Compound & Symmetry & System & measured & Method & Remark & Result \\
\hline
Zr2Ni2Sn & P4_2/mnm & (100) facet, slab thickness = 7.0 Å & - & DFT (r2SCAN) & - & average DOS within approximately ±0.2 eV of the Fermi level 0.795 states/eV per atom \\
Cd5S3Se2 & C2 & neutral Se-on-S antisite (site 2 of 2), 30-atom cell, from the pure elements & - & DFT-PBEsol & - & E_form 0.17 eV \\
ordered LaIn0.5Ga0.5 & P4/mmm & - & - & DFT (r2SCAN) & - & cell parameter a 3.851 Å; length of lattice vector c 7.794 Å; mass per unit volume 6.641 g cm⁻³; mean nearest-neighbour distance 3.317 Å; minimum interatomic distance 3.284 Å \\
ZrTi4 & C2/m & Sc substituting for Ti, 1 in 24 & - & DFT (r2SCAN) & - & average DOS within approximately ±0.4 eV of the Fermi level 1.454 states/eV per atom \\
In3NSb2 & I-4m2 & (100) facet, slab thickness = 8.4 Å & - & PET-OMat-S (machine-learned potential) & - & specific surface energy 0.24 J/m2 \\
Sc4WRu5 & P4/mmm & (110) facet, slab thickness = 8.9 Å & - & DFT-PBEsol & - & average DOS within approximately ±0.2 eV of the Fermi level 0.841 states/eV per atom \\
TiFeCoGa & F-43m & neutral V_Fe center, supercell of 32 atoms & - & hybrid DFT (HSE06) & - & average DOS within approximately ±0.4 eV of the Fermi level 0.227 states/eV per atom \\
Mo3SnS4Se4 & P3m1 & P_S center (site 2 of 4), 1 of 12 replaced & - & rVV10 & - & energy of substitution 1.43 eV \\
ordered Cd0.5Zn0.5S0.5Se0.5 & R3m & neutral V_Se center (site 3 of 4), 48-atom supercell, elemental reference states & - & SOGGA & doubtful: it includes the strain energy of another functional's geometry & E_form 2.18 eV \\
Mg4La5Al & P4/mmm & neutral Al_Mg center (14-fold site), 40-atom supercell, elemental reference states & - & DFT-PBEsol & - & E_form -0.52 eV \\
SrLaAgIn & F-43m & - & - & DFT (r2SCAN) & - & average DOS within approximately ±0.2 eV of the Fermi level 0.705 states/eV per atom; average Fermi velocity 4.218 10⁵ m/s \\
α-quartz silica & P3_221 & - & band gap = 9.0 eV (quartz, approximate) & PBE0 & - & calculated largest Eg near the Fermi energy 8.594 eV; calculated energy separation between the highest filled and lowest empty states 8.594 eV \\
Cs2AgCuBr6 & I4/mmm & (100) facet, slab thickness = 7.4 Å & - & hybrid DFT (HSE06) & - & IP 6.96 eV \\
GeSi5 & Pmn2_1 & (010) facet, 11.6 Å film with H-terminated surfaces & - & HSEsol & - & IP 5.04 eV \\
CsYSnCl6 & P312 & (11-20) facet, slab thickness = 14.3 Å & - & HSE12s & doubtful: it includes the strain energy of another functional's geometry & specific surface energy 0.15 J/m2 \\
Zr2AuGe2 & P4/mbm & (100) facet, slab thickness = 3.4 Å & - & hybrid DFT (HSE06) & doubtful: it includes the strain energy of another functional's geometry & specific surface energy 1.52 J/m2 \\
PdIn & Pm-3m & Mo substituting for In, 1 in 16 & - & r2SCAN+rVV10 & - & average DOS within approximately ±0.4 eV of the Fermi level 0.337 states/eV per atom; DOS spin polarization near EF -6.37 %; net spin magnetisation per cell 3.636 Bohr magnetons; maximum local spin moment 2.649 Bohr magnetons \\
FePt4Ni4 & I4/mmm & - & - & hybrid DFT (HSE06) & doubtful: it includes the strain energy of another functional's geometry & heat of formation -0.36 eV per atom \\
Mg2Cd3S4Te & I-4m2 & - & - & r2SCAN+D3(BJ)-ATM & - & calculated largest Eg near the Fermi energy 1.342 eV; calculated energy separation between the highest filled and lowest empty states 1.342 eV \\
Ga2SSe2 & Cm & (010) surface, 7.5 Å film & - & hybrid DFT (HSE06) & - & specific surface energy 0.30 J/m2 \\
NaHg & Cmcm & (001) facet, slab thickness = 5.1 Å & - & r2SCAN+D4 & - & average DOS within approximately ±0.2 eV of the Fermi level 0.404 states/eV per atom \\
InGa4AlSb6 & Cm & - & - & DFT (r2SCAN) & - & calculated VBM–CBM gap 0.58 eV \\
Zr4IrGa & I422 & - & - & r2SCAN-L & - & average DOS within approximately ±0.2 eV of the Fermi level 0.897 states/eV per atom \\
PbSn4Se5 & C2/m & neutral V_Se center (next to 1 Pb and 5 Sn), supercell of 30 atoms & - & DFT (r2SCAN) & - & calculated largest Eg near the Fermi energy 0.315 eV; calculated energy separation between the highest filled and lowest empty states 0.315 eV \\